Calculated properties

Calculations on the band of the Si-O stretch of O bonded to three Hf and Si (mixed with the Hf-O stretch of O bonded to Hf and Si; one mode per cell) at the reacting site after the step O-H* + Si(nPr)Cl3 → O-Si(nPr)Cl2* + HCl on HfO2(-111) (monoclinic, hydroxylated, terminal OH 2.3/nm², bridging OH 2.3/nm²) (1.3 nm² supercell) with PBEsol (remark: not checked against measurements; the product may have lower forms) yield an IR intensity per cell with the field normal to the surface of 72 km/mol. With ωB97M-V/SMD//B3LYP-D4, we obtain for OH⁻-mediated Mo–O bond scission in the MoO3 model cluster MoO2(OH)-OMoO2OH in water (hydrolysis route, +1 explicit H2O, 1 M etchant) (remark: this method missed its lab check; includes the metal's uptake of water; the metal may hold too few waters; with so few waters the separated reactants lie too high, so the etchant seems too reactive; forms with a further bridge, which can be much lower, were left out) an electronic energy ΔE of the prereaction complex referenced to the free reactants of -183.2 kJ mol⁻¹, a transition-state electronic energy for Mo–O bond cleavage relative to separated reactants of -158.2 kJ mol⁻¹ and an electronic energy ΔE of the product complex referenced to the free reactants of -161.6 kJ mol⁻¹. With PW6B95-D3(BJ)//ωB97X-D3(BJ), we obtain for the homogeneous gas-phase protolytic reaction between Hf(CH3O)4 and CH3CH2OH producing Hf(CH3CH2O)(CH3O)3 and CH3OH (remark: the same calculation in ωB97M-V missed its lab check on activation energies; the saddle lies below the separated products) a ΔH‡(298 K) relative to separated reactants on the singlet surface of -14.1 kJ mol⁻¹. Calculations on a P-on-O substitution in rhombohedral BaTiO3 in No. 160 (each chemical potential set to the energy per atom of the pure element) with HSE06 (remark: an unsure finite-size correction; not checked against measurements) yield a defect formation energy of the +7 charge state for EF at the valence band edge of -10.47 eV. With G0W0@ωB97X-D3(BJ)//ωB97X-D3(BJ), we obtain for gaseous AsH2(SiH3) (name: (silyl)arsine) (remark: not checked against measurements) a binding energy of the occupied level numbered 7 from the HOMO, degenerate sets counted once of 20.5 eV. Calculations on the product complex of the gas-phase protolysis AlCl3 + HBr → AlBrCl2 + HCl (singlet) with ωB97X-D3(BJ) yield an Al-Cl bond length (bond that breaks during the reaction) of 2.50 Å, a Mayer bond order for the aluminum–chlorine bond that undergoes cleavage in the reaction of 0.42, a H-Br bond length (bond that breaks during the reaction) of 2.87 Å, a Mayer bond order for the hydrogen–bromine bond that undergoes cleavage in the reaction of 0.00, an Al–Br separation for the bond created by the reaction of 2.26 Å and a bond order (Mayer) of the Al–Br bond formed on going from reactants to products of 1.15. With PBEsol, we obtain for the band of the C-H stretch of CH bonded to two C and Ru (5 modes per cell) at the reacting site after the step RuCp2 → Ru(C5H5)* + C5H5* on clean Al(111) surface (1.1 nm² supercell) (remark: the product may have lower forms) an average length of the stretching bonds of 1.091 Å. Calculations on gaseous Co(vtms)(CO)(NO) (name: carbonyl(nitrosyl)(vinyltrimethylsilane)cobalt) with ωB97M-V//ωB97X-D3(BJ) (remark: spin-contaminated) yield a cobalt 3d content of the orbital vacated by vertical electron removal of 89 %, a cobalt 4s content of the orbital vacated by vertical electron removal of 7 % and a hole-orbital RMS radius (vertical ionisation) of 0.9 Å. With r2SCAN, we obtain for an O atom (bonded to 2 In and 2 Zn; 3.46 Å from the defect) at an O vacancy holding one H (charge +1; as H on metal; the missing O was bonded to 2 In and 1 Zn; nearest metals Zn at 1.8 Å, In at 2.0 Å, In at 2.3 Å, In at 3.2 Å and Zn at 3.5 Å) in amorphous ternary oxide containing indium and zinc in a mole ratio of 1 to 2 (remark: such values missed their lab check; a learned potential made the glass) a ¹⁷O quadrupole coupling C_Q (eQV_zz/h) of 1.74 MHz and an electric field gradient asymmetry parameter of 0.75. With HSE06-D3(BJ) on r²SCAN+rVV10 geometries, we obtain for a single Cl atom on a freestanding h-BN monolayer with one N vacancy (TS for traversing the defect, its two faces distinct once relaxed, one named upper by convention) a total magnetic moment of 2 μ_B and a calculated Γ–Γ electronic gap with 71 membrane atoms per supercell of 2.43 eV. Calculations on the reaction AsCl3(g) → AsCl2* + Cl* (dissociative adsorption) at neighbouring atoms of two dimers in one row (bare Si and bare Si) on H/Si(001)-(2×1), H-covered everywhere but the reaction site (surface cell area 2.36 nm²) with r²SCAN+rVV10 (remark: this method missed its lab check on barriers; no saddle was found; the barrier from the intact adsorbed state is unknown) yield an activation energy from the start of the reaction path of 0.00 eV. Calculations on gaseous GeF4(thf) (name: tetrafluoro(tetrahydrofuran)germanium) with G0W0@ωB97X-D3(BJ)//ωB97X-D3(BJ) (remark: not checked against measurements) yield a binding energy of the occupied level numbered 24 from the HOMO, degenerate sets counted once of 36.4 eV and a binding energy of the occupied level numbered 25 from the HOMO, degenerate sets counted once of 37.1 eV. With r²SCAN on r²SCAN+rVV10 geometries, we obtain for one NH3 molecule in amorphous TiSi2O6 (at one cell's bottleneck, in a ring of 1 Ti, 7 Si and 8 O atoms, centred 1.71 Å from the nearest atom of the undisturbed glass, closest contact H to O 1.98 Å) (remark: not checked against measurements; a learned potential made the glass; a lower path may be missing) a bottleneck energy of the easiest permeation path through the glass, relative to the permeant in vacuum of 0.93 eV and a percolation barrier for diffusion through the glass, measured from the deepest site of 2.38 eV. Calculations on the homogeneous gas-phase protolytic reaction between BBr(OH)2 and H2O producing B(OH)3 and HBr with CCSD(T)//ωB97X-D3(BJ) (remark: the same calculation in ωB97M-V missed its lab check on activation energies; its basis overbinds saddles with such heavy atoms, so the barrier is probably too low) yield a ΔH‡(298 K) relative to separated reactants on the singlet surface of 37.3 kJ mol⁻¹. With r2SCAN, we obtain for a Zn atom (bonded to 6 O; to 5 O without the defect; 2.54 Å from the defect) at interstitial H (charge -1; as a hydroxyl; nearest metals Zn at 2.5 Å, Zn at 2.5 Å, Zn at 2.7 Å, Ga at 2.8 Å and In at 3.1 Å) in amorphous phase of In-Ga-Zn-O with 1:1:2 cation stoichiometry (remark: not checked against measurements; a learned potential made the glass; it may ionize in a larger cell; metals trap two of the electrons, and in HSE06 such forms are almost never as stable as charge +1; includes a lasting rearrangement of the glass; without the cell's charged background, about 0.2 eV higher per unit of positive charge; with the core hole its sign may differ) an initial-state chemical shift of the Zn 1s binding energy from its mean in the defect-free film of 0.02 eV and a defect-induced initial-state shift in the Zn 1s binding energy of the same atom of -0.39 eV. With LAK on r²SCAN geometries, we obtain for a Ga atom (bonded to 4 O; 3.28 Å from the defect) at interstitial H (charge -1; as a hydroxyl; nearest metals In at 2.7 Å, In at 2.9 Å, Ga at 3.1 Å, Ga at 3.2 Å and In at 3.2 Å) in amorphous phase of In-Ga-Zn-O with 1:2:1 cation stoichiometry (remark: such values missed their lab check; a learned potential made the glass; metals trap two of the electrons, and in HSE06 such forms are almost never as stable as charge +1; includes a lasting rearrangement of the glass) a C_Q (e²qQ/h) of ⁷¹Ga of 5.2 MHz. With HSE06, we obtain for Ni on Y's site in cubic Y2O3 in Ia-3 (charge 0, spin 1/2, on the Y site with 6 O at a mean 2.28 Å, about Ci symmetry) a sum of Ni atomic spin populations of 1.12 electrons, a sum of O atomic spin populations of -0.13 electrons and a sum of Y atomic spin populations of 0.01 electrons. Calculations on a B atom (bonded to 3 F, and to As of the surface) of intact adsorbed BF3 on clean GaAs(110) (surface coverage 0.74 nm⁻²) with HSE06 ΔSCF on r²SCAN+rVV10 geometries (remark: its lab check passed, but had no case like this) yield a BE(B 1s) relative to E_vac of the surface prior to adsorption (single-line experimental calibration) of 198.06 eV. Calculations on the reaction Rh(cod)(Cp)* → Rh(cod)* + (Cp)* on Rh(211) precovered with 7.9 O per nm² (1.78 nm² cell, cod: 1,5-cyclooctadiene) with r²SCAN+rVV10//rev-vdW-DF2 (remark: the same calculation in rev-vdW-DF2 missed its lab check on clean surfaces' barriers; the surface itself rearranges; the layer rearranges into a higher form than its reference, and a lower one may exist; an adsorbate's ring lies on the surface, and has nearly left its metal; the slab's lower magnetic state isn't used) yield an activation energy (Ea) relative to the adsorbed reactant state of 0.24 eV. With ωB97M-V/C-PCM//B3LYP-D4, we obtain for the aqueous cleavage of the Ti-N bond of TiF3-NH2 (a cluster model of the oxidised surface of a nitride of Ti) by HCl (3 further explicit waters, etchant at 1 mol/L, its parts already together, a path on which the metal first binds the new group) (remark: this method missed its lab check; the change with temperature is unreliable; the metal has fewer neighbors than in many solids, so may react far more easily than its film; the metal may hold too few waters; ωB97M-V's barriers on metals are below measured ones) a log₁₀(k_TST/s⁻¹) per bond (80 °C, [preassociated etchant] = 1 M) of 3.2. With r2SCAN, we obtain for Au on C's site in Ti2CN in I41/amd (an ordered alloy) an Au Bader charge of -0.94 e, an Au magnetic moment of 0 μ_B, a defect relaxation volume of 16.5 Å^3, a d_min(Au-Ti) of 2.39 Å, a d_min(Au-C) of 3.03 Å and a d_min(Au-N) of 3.04 Å. Calculations on a suspended (110)-oriented film, 1.18 nm in thickness, of Hf1 Si2 in No. 63 ([001] transport at 300 K, 20-atomic-layer slab with two Si-terminated surfaces, each cleaved 0.38 Å above the underlying Si layer) with PBEsol on rescaled r²SCAN geometries (remark: not checked against measurements) yield a ballistic conductance per width G/W at -0.2 eV relative to the Fermi level of 4.97 G₀/nm, a ballistic conductance per width G/W at -0.1 eV relative to the Fermi level of 4.08 G₀/nm, a ballistic conductance per width G/W at +0.1 eV relative to the Fermi level of 5.08 G₀/nm and a ballistic conductance per width G/W at +0.2 eV relative to the Fermi level of 4.78 G₀/nm. With ωB97M-V/SMD//B3LYP-D4, we obtain for the aqueous cleavage of the Si-Si bond of SiH(NH2)2-SiH3 (a cluster model of silicon-rich nitride) by water (extra explicit H2O: 3, medium: pure water, mechanism: associative) (remark: this method missed its lab check) a Gibbs free energy of association of the separated reactants into the reactant complex at 25 °C of 18.8 kJ mol⁻¹, a relative Gibbs free energy of TS1 (Si-O bond forming and 2 H transfers, 25 °C, separated reactants set to zero) of 74.7 kJ mol⁻¹, a Gibbs energy change from the separated reactants to the first intermediate (adduct) at 25 °C of -5.8 kJ mol⁻¹, a Gibbs free energy change from the isolated reactants to the second transition state (hydrogen transfer) at 25 °C of 23.9 kJ mol⁻¹, a second-intermediate free energy referenced to the free reactants (adduct, 25 °C) of 3.9 kJ mol⁻¹ and a Gibbs energy ΔG of transition state 3 (silicon–oxygen bond formation) at 25 °C with respect to the reactants at infinite separation of 38.5 kJ mol⁻¹. With r2SCAN, we obtain for a Zn atom (bonded to 4 O; 3.61 Å from the defect) at an O vacancy (charge +2; the missing O was bonded to 1 In and 3 Zn; nearest metals Zn at 2.1 Å, Zn at 2.1 Å, In at 2.5 Å, Zn at 2.8 Å and In at 3.3 Å) in amorphous ternary oxide containing indium and zinc in a mole ratio of 1 to 3 (remark: not checked against measurements; a learned potential made the glass; without the cell's charged background, about 0.2 eV higher per unit of positive charge; with the core hole its sign may differ) an initial-state chemical shift of the Zn 1s binding energy from its mean in the defect-free film of 0.21 eV and a defect-induced initial-state shift in the Zn 1s binding energy of the same atom of 0.07 eV. With G0W0@ωB97X-D3(BJ)//ωB97X-D3(BJ), we obtain for gaseous Ni(C2H4)(CO) (name: carbonyl(ethylene)nickel) (remark: not checked against measurements) a binding energy of the occupied level numbered 7 from the HOMO, degenerate sets counted once of 14.8 eV, a binding energy of the occupied level numbered 8 from the HOMO, degenerate sets counted once of 15.2 eV, a binding energy of the occupied level numbered 9 from the HOMO, degenerate sets counted once of 15.6 eV, a binding energy of the occupied level numbered 10 from the HOMO, degenerate sets counted once of 16.2 eV, a binding energy of the occupied level numbered 11 from the HOMO, degenerate sets counted once of 18.7 eV and a binding energy of the occupied level numbered 12 from the HOMO, degenerate sets counted once of 19.6 eV. With HSE06, we obtain for an N vacancy near the interface of SiO2 on Si3N4 (1.1 Å into the amorphous SiO2 from interface 1) (remark: one site in one model; the defect moves or rebonds away from this site; its rebonding leaves an atom further out short of a bond; this method missed its lab check) a +1/0 CTL referenced to the VBM of amorphous Si3N4 of 1.99 eV and a 0/-1 CTL referenced to the VBM of amorphous Si3N4 of 2.97 eV. Calculations on the reaction Si-CH3 + HBr → Si-Br + CH4 of one molecule with one Si-CH3 bond in amorphous organosilicate dielectric (SiCOH) containing one -CH3 group per silicon atom (simulated as Si22C22O33H66) (one bond chosen for a low TS, 1.84 Å long, coordination 3 O + 1 C at the attacked Si and 3 H + 1 Si at the leaving C, angles to the bond at that C 111°, 111°, 112°) with transition-state theory on r²SCAN+rVV10 (remark: not checked against measurements; the glass is a bond-switching model; may be several orders of magnitude too high; no tunnelling or back reaction) yield a base-10 logarithm of the unimolecular rate constant in s⁻¹ for reaction of the pre-reactive complex at 25 °C of -13.5 and a log10 per-bond rate (s⁻¹, equilibrated with 1 bar of gas, 25 °C) of -13.7. Calculations on the reaction Ti(NH2)Cp2* → TiCp2* + NH2* on N/Ti-terminated TiN(100) with RPBE//rev-vdW-DF2 (remark: this method puts whole depositions too far uphill) yield a reaction energy with each species adsorbed separately of 0.97 eV. Calculations on a complex of a W-on-In substitution and Zn on the Ga site in Ga1 In1 O4 Zn1 in No. 10 (Ga and Zn ordered in rows, charge 0, spin 1, on the In site with 6 O at a mean 2.19 Å, about Cs symmetry, nucleus: Zn with 4 O at 1.97 to 2.07 Å, part of the defect, 3.62 Å from the atom with the most spin) with r²SCAN on HSE06 geometries (remark: sensitive to the k-mesh; the isotropic part lacks core polarization) yield a ⁶⁷Zn Fermi contact parameter a of 2.00 MHz and a Zn-67 anisotropic HFCC A_dip (A∥ = A_iso + 2A_dip) of 0.14 MHz. Calculations on a free-standing 0.47 nm diameter [2-1-10] nanowire of Ta2N in P-3m1 (4 atoms per repeat, as Ta2N2) with PBEsol on rescaled r²SCAN geometries yield a smeared DOS at EF (Fermi level inside the gap) of 0.918 states/(eV atom). With r²SCAN+rVV10//rev-vdW-DF2, we obtain for the reaction Ni(iPr-dad)2* → Ni(iPr-dad)* + iPr-dad* on Ni(111) (iPr-dad: 1,4-diisopropyl-1,4-diazabutadiene) (remark: the same calculation in rev-vdW-DF2 missed its lab check; the barrier may be far too high, as the path may not begin at the reactant's lowest pose; DFT didn't follow the whole path) an activation energy (Ea) relative to the adsorbed reactant state of 1.74 eV and an ETS relative to the gas-phase reactant of -1.93 eV. Calculations on wurtzite Zn0.67Mg0.33O with Sc on 12.5% of the cation sites and compensating vacancies on 6.25% of the cation sites (stress-free, one quasi-random Zn23Mg16Sc6O48 cell, single domain) with r2SCAN (remark: the same calculation in r2SCAN+rVV10 missed its lab check; uncertain, as one strain is very soft) yield a d31 of -20.2 pm/V and a d15 of -6.8 pm/V.